{"formula": "La4Ag", "sg": "#139", "xc": "r²SCAN", "Vzz at the Ag nucleus [×10²¹ V/m²]": -4.50, "η of the EFG at Ag": 0.00}
{"formula": "KSbBr6", "sg": "#84", "xc": "r2SCAN+rVV10", "K 3p orbital occupancy per atom": 6.0, "K 3p-band center vs. VBM (occupied states) [eV]": -11.73, "Sb 5s orbital occupancy per atom": 1.4, "Sb 5s-band center vs. VBM (occupied states) [eV]": -9.68, "Sb 5p orbital occupancy per atom": 2.4, "Br 4p orbital occupancy per atom": 5.3}
{"formula": "Rh2MnGa", "sg": "#225", "xc": "r²SCAN", "heat of formation [eV atom⁻¹]": -0.68}
{"formula": "HfPtCu", "sg": "#63", "xc": "r²SCAN", "Bader volume averaged over Hf sites [Å^3]": 13.1, "Bader volume averaged over Pt sites [Å^3]": 22.9, "Bader volume averaged over Cu sites [Å^3]": 13.3}